SOGGA gives the (10-10) surface of CoAl6Ge2 in P-62m (5.7 Å film) (remark: doubtful) a vacuum work function of 4.3 eV. PBEsol gives the (001) surface of Au8Sn in I4/mmm (8.2 Å film) a vacuum work function of 5.0 eV. r2SCAN predicts that a (001)-oriented slab of CoNi2 (approx. thickness 10 Å, Pt instead of the outermost Ni) has a vacuum work function of 5.1 eV. TM predicts that a (11-20)-oriented slab of BaAuSn (around 12 Å in thickness) has a vacuum work function of 3.5 eV. HSE12 gives the (001) surface of ZrPtGa2 in Pnma, No. 62 (d_slab = 19.7 Å) a vacuum work function of 4.1 eV. LDA predicts that a nanosheet of Pd3NiSe8 in C2/m, No. 12 (number of layers: 2) has a vacuum work function of 5.3 eV. rev-vdW-DF2 gives the (100) surface of Hf3CSb in Cmcm (7.0 Å film) a vacuum work function of 3.5 eV. vdW-DF-cx gives the (100) surface of SrMgAg in Pnma, No. 62 (d_slab = 7.7 Å) a vacuum work function of 2.7 eV. r2SCAN predicts that the (110) surface of Au2AgZn in P4/mmm, No. 123 (d_slab = 8.5 Å) has a vacuum work function of 4.6 eV. r2SCAN predicts that a (101)-oriented slab of WSi (approx. thickness 11 Å, C instead of the outermost Si) has a vacuum work function of 4.9 eV. AM05 predicts that the (11-20) surface of PtCuAl3 in P3m1, No. 156 (d_slab = 8.4 Å) has a vacuum work function of 4.5 eV. HISS gives the (10-11) surface of Nb4Rh in R-3m, No. 166 (d_slab = 11.4 Å) a vacuum work function of 3.6 eV. HSE06 gives the (100) surface of SrGaN in P4/nmm, No. 129 (d_slab = 9.4 Å) (remark: doubtful: this k-mesh is coarse for a metal) a vacuum work function of 2.8 eV. r2SCAN gives the (100) surface of SrRh2Sn2 in P4/nmm, No. 129 (d_slab = 4.5 Å) a vacuum work function of 3.6 eV. r2SCAN+SOC gives the (100) surface of Mg2Ag2In in P4/mbm, No. 127 (d_slab = 3.8 Å) a vacuum work function of 3.9 eV. HSE12s predicts that the (11-20) surface of SrCa2Zn2Si2 in R-3m, No. 166 (d_slab = 4.2 Å) has a vacuum work function of 2.8 eV. PBEsol gives the (010) surface of PdNi3 in C2/m, No. 12 (d_slab = 5.2 Å) a vacuum work function of 4.7 eV. LDA predicts that a (100)-oriented slab of Mg2Ir3Zn6 (≈9-Å-thick layer with the outermost Mg substituted by In, indices in the ordered crystal's lattice basis) has a vacuum work function of 4.2 eV. PBEsol gives the (010) surface of V3Mo2Ru in Cmmm, No. 65 (d_slab = 6.4 Å) a vacuum work function of 4.8 eV. optB88-vdW predicts that a (100)-oriented slab of Ca2MgPt2 (approx. thickness 9 Å, Sr instead of the outermost Ca) has a vacuum work function of 2.1 eV. PBEsol predicts that the (010) surface of YC in C2/m, No. 12 (d_slab = 3.5 Å) has a vacuum work function of 2.7 eV. HSEsol predicts that the (10-10) surface of Co2Pd in P-62m, No. 189 (d_slab = 3.9 Å) has a vacuum work function of 4.7 eV. r2SCAN gives the (110) surface of TiNb in P4/nmm (9.2 Å film) a vacuum work function of 4.6 eV. PBEsol predicts that the (110) surface of Sr2IrGe in Amm2, No. 38 (d_slab = 9.5 Å) has a vacuum work function of 3.1 eV. HSE12s predicts that a (101)-oriented slab of Hf3Ru2Pd (film thickness ~12 Å, {310}-oriented with respect to the parent cubic axes, Co in place of the outermost Ru) (remark: doubtful) has a vacuum work function of 4.0 eV. GAM predicts that the (100) surface of ScCo2BSi in I4mm, No. 107 (d_slab = 3.6 Å) has a vacuum work function of 3.9 eV. HSE12+SOC gives the (100) surface of ScZr2In3 in Cmmm (4.4 Å film) a vacuum work function of 3.8 eV. HSE06 gives the (10-11) surface of CoCu in R-3m, No. 166 (d_slab = 4.3 Å) a vacuum work function of 4.4 eV. r2SCAN predicts that a (010)-oriented slab of YbPd2Si (around 10 Å in thickness) has a vacuum work function of 3.9 eV. MVS predicts that the (100) surface of SrMg2PtGa in I4mm, No. 107 (d_slab = 8.7 Å) has a vacuum work function of 3.4 eV. rev-vdW-DF2 predicts that a (001)-oriented slab of BaMg2Au (with a thickness of about 13 Å, orientation given in the ordered crystal's own axes) has a vacuum work function of 3.3 eV. PBEsol predicts that the (110) surface of PtZnIn in F-43m, No. 216 (d_slab = 4.3 Å) has a vacuum work function of 4.5 eV.